Simulation summary

With transition-state theory on optB88-vdW//r2SCAN+rVV10, we obtain for MoCl5 adsorbed on a full inhibitor layer of butanethiol (bound by BuSH + F* → C4H9S* + HF; 4.2 per nm²) on amorphous HfO2 with 6.7 F per nm² (1.19 nm² cell) (remark: not checked against measurements; one patch of a glass that a learned potential made; the slab has a lower form; with estimated vibrations) an Ea(molecular desorption, 400 °C) in the Arrhenius rate law of 0.81 eV, a log10 of the first-order rate constant for molecular desorption in s⁻¹ at 250 °C of 8.7, a log10 of the first-order rate constant for molecular desorption in s⁻¹ at 400 °C of 10.5 and a log10 of the first-order rate constant for molecular desorption in s⁻¹ at 550 °C of 11.6.